- indium gallium oxide (amorphous, 1 In per 5 Ga), O atom (bonded to 1 In and 2 Ga at 1.87 to 2.13 Å), defect-free, quenched sample 8: HSE06 on r2SCAN geometries (remark: such values missed their lab check; a learned potential made the glass) ¹⁷O quadrupole coupling C_Q (eQV_zz/h) 5.55 MHz
- HfO₂ (polar orthorhombic Pca2₁) doped with Be on 3.12% of the cation sublattice and charge-balanced by vacancies on 1.56% of O sites, (001) film at -2% biaxial strain, one quasi-random Hf31BeO63 cell, uniform polarization reversal through the tetragonal structure: HSE06 on r2SCAN+rVV10 geometries (remark: the tetragonal structure is distorted) calculated VBM–CBM gap (at the transition state) 5.99 eV
- freestanding ZrO₂ membrane with (010) faces and 2 cation layers, derived from the polar oIII polymorph (Pca2_1), polar axis c, with 2 H2O taken up on each face per 27 Å² cell: r2SCAN+rVV10 (remark: not checked against measurements) energy above the monoclinic bulk (space group P21/c), with H₂O referenced to the free molecule at 0 K -67.6 meV per cation
- amorphous Ga₂O₃ (a-Ga₂O₃), Ga atom (neighbours O at 1.86, 1.95, 1.97 and 2.09 Å; H at 1.65 Å; nearest metal Ga at 2.95 Å; 1.65 Å from the defect) at an O vacancy holding one H (charge +1; as H on metal; the missing O was bonded to 3 Ga; nearest metals Ga at 1.9 Å, Ga at 2.1 Å, Ga at 2.1 Å, Ga at 3.0 Å and Ga at 3.2 Å): DFT (r2SCAN) (remark: not checked against measurements; a learned potential made the glass; without the cell's charged background, about 0.2 eV higher per unit of positive charge; with the core hole its sign may differ) initial-state Ga 1s binding energy relative to the average for gallium in the defect-free film 0.13 eV, initial-state Ga 1s core-level shift (CLS) from the same atom's binding energy in the pristine structure 0.29 eV
- beryllium-doped wurtzite ZnO (25% of cation sites), (0001) film at 0% biaxial strain, one quasi-random Zn36Be12O48 cell, uniform polarization reversal through the layered hexagonal structure: DFT (PBEsol) (remark: the same calculation in r2SCAN+rVV10 missed its lab check; real films switch at far lower fields) homogeneous-switching coercive field from the path's steepest slope, forward 29.5 MV/cm, intrinsic switching field from the maximum slope of the energy path, backward 31.1 MV/cm
- reaction Rh(EtCp)(chd)(g) + 14 H2O(g) → Rh(s) + C6H6(g) + 7 CO2(g) + 39/2 H2(g), chd: 1,3-cyclohexadiene: optB88-vdW//rev-vdW-DF2 (remark: this method missed its lab check, putting depositions too far uphill) ΔE_rxn (electronic) 5.66 eV, free energy change of the reaction at 200 °C, 1 bar of each gas -4.39 eV, free energy change of the reaction at 300 °C, 1 bar of each gas -5.76 eV, free energy change of the reaction at 400 °C, 1 bar of each gas -7.18 eV
- amorphous mixed oxide of indium, gallium and zinc in the atomic proportions 1:4:1, O atom (bonded to 1 In, 1 Ga and 1 Zn; 3.86 Å from the defect) at an O vacancy (charge +2; the missing O was bonded to 2 Ga and 1 Zn; nearest metals Ga at 1.9 Å, Zn at 2.1 Å, Ga at 2.6 Å, Ga at 3.4 Å and Ga at 3.4 Å): LAK on r2SCAN geometries (remark: such values missed their lab check; a learned potential made the glass; includes a lasting rearrangement of the glass) ¹⁷O quadrupole coupling C_Q (eQV_zz/h) 5.30 MHz
- BAs (F-43m) with Si on 6.25% of the As sites (2.3×10²¹ cm⁻³), periodic array of neutral dopants, at the undoped r2SCAN lattice, no spin-orbit coupling: LAK on r2SCAN geometries (remark: not checked against measurements) Fermi level penetration into the valence band (rigid bands of the pure host, same hole density) 0.590 eV, rigid-band density of states at the Fermi level of the undoped host at the same hole concentration 6.5e+21 per eV per cm³